Within rVV10, WV3Se4Te4 (P3m1) is found to have a magnetic moment per atom of 0.23 μ_B/atom.
RuFeAl2 (#123) (at 6 GPa) was studied in GGA-PBEsol (remark: doubtful), where its magnetic moment per atom equals 0.20 μ_B/atom.